VPdPt2 (space group I4/mmm) by r2SCAN => ρλ along the worst axis 19.5 ×10⁻¹⁶ Ω m²
Fe₃NiP₂ (space group Pmc2₁) by r2SCAN => ρλ along the worst axis 35.3 ×10⁻¹⁶ Ω m², spin polarization of the current -8 %
NiCu₅ (space group C2/m) by r2SCAN => ρλ along the worst axis 7.90 ×10⁻¹⁶ Ω m²
Cu14AuAs (space group Amm2) by r2SCAN => ρλ along the worst axis 13.2 ×10⁻¹⁶ Ω m²